DFT results

[linear response in r2SCAN] Pt2Ge [No. 139]: electron-phonon coupling parameter λel-ph = 0.27
[linear response in r2SCAN] Sc4NiGe8 [No. 25]: electron-phonon coupling parameter λel-ph = 0.37
[linear response in r2SCAN] Zr4Zn2O [No. 123]: electron-phonon coupling parameter λel-ph = 0.45
[linear response in r2SCAN] beta-zirconium monosilicide [No. 63]: electron-phonon coupling parameter λel-ph = 0.17
[linear response in r2SCAN] SrMgIn3 [No. 119]: electron-phonon coupling parameter λel-ph = 0.30
[linear response in PBEsol] ZrNbC2 [No. 166]: electron-phonon coupling parameter λel-ph = 0.54
[linear response in r2SCAN] DyRu2Si2 [No. 139]: electron-phonon coupling parameter λel-ph = 0.30
[linear response in r2SCAN] ScMgNb [No. 129], spin-orbit: if heavy: electron-phonon coupling parameter λel-ph = 0.48
[linear response in r2SCAN] ScHf2N3 [No. 164]: electron-phonon coupling parameter λel-ph = 0.58
[linear response in r2SCAN] CaRu2As2 [I4/mmm]: electron-phonon coupling parameter λel-ph = 0.27
[linear response in r2SCAN] Zr6Ti12O [No. 166]: electron-phonon coupling parameter λel-ph = 0.64
[linear response in r2SCAN] Sc6N5 [No. 12]: electron-phonon coupling parameter λel-ph = 0.18
[linear response in r2SCAN] Nb2S [No. 129], spin-orbit: if heavy: electron-phonon coupling parameter λel-ph = 0.91
[linear response in r2SCAN] Zr6ON2 [No. 58]: electron-phonon coupling parameter λel-ph = 0.625
[linear response in PBEsol] Pd7AuAs2 [No. 139]: electron-phonon coupling parameter λel-ph = 0.29
[linear response in r2SCAN] Ru3AlSi2 [No. 51]: electron-phonon coupling parameter λel-ph = 0.12
[linear response in r2SCAN] CaAgIn4 [No. 63]: electron-phonon coupling parameter λel-ph = 0.49
[linear response in r2SCAN] AlB2-type vanadium diboride [No. 191]: electron-phonon coupling parameter λel-ph = 0.32
[linear response in r2SCAN] Hf4TiC5 [No. 166]: electron-phonon coupling parameter λel-ph = 0.21
[linear response in r2SCAN] heazlewoodite (nickel subsulphide): electron-phonon coupling parameter λel-ph = 0.17
[linear response in r2SCAN] ZrTiN2 [R-3m]: electron-phonon coupling parameter λel-ph = 0.82
[linear response in r2SCAN] In4As3Se [No. 121]: electron-phonon coupling parameter λel-ph = 0.36
[linear response in r2SCAN] La3Ni2B2N3 [No. 139]: electron-phonon coupling parameter λel-ph = 0.47
[linear response in r2SCAN] ZrCu4Si2 [No. 136]: electron-phonon coupling parameter λel-ph = 0.29
[linear response in r2SCAN] Zr3NbC [C2/m]: electron-phonon coupling parameter λel-ph = 0.45
[linear response in r2SCAN] BaNb4O6 [P4/mmm]: electron-phonon coupling parameter λel-ph = 0.26
[linear response in PBEsol] β-strontium disilicide: electron-phonon coupling parameter λel-ph = 0.36
[linear response in PBEsol] ZrTi3N4 [No. 65]: electron-phonon coupling parameter λel-ph = 0.72
[linear response in r2SCAN] NdNiSi2 [No. 63]: electron-phonon coupling parameter λel-ph = 0.389
[linear response in r2SCAN] Sc4ZrN5 [No. 139]: electron-phonon coupling parameter λel-ph = 0.29
[linear response in r2SCAN] HfTiN [No. 31]: electron-phonon coupling parameter λel-ph = 0.44
[linear response in PBEsol] HfVB4 [No. 191]: electron-phonon coupling parameter λel-ph = 0.32